We ran r2SCAN on AgIn5 [Cmmm] and found that its density of electronic states g(E) within roughly 0.2 eV on either side of the Fermi level is 0.401 states/eV per atom.
When a neutral tantalum-site vacancy (V_Ta) in trigonal MoW₄TaN₆ [#156] (48-atom supercell, elemental reference states) is calculated with PBEsol (remark: doubtful: a reported test of magnetic order or of stability may not show what is said of it), the ΔEf is 0.05 eV.